DFT results

With GGA-PBEsol, we obtain for Mg3ZnO4 in P4/mmm (under uniaxial strain of -1.5% in the [001] direction) a calculated band gap of 2.68 eV.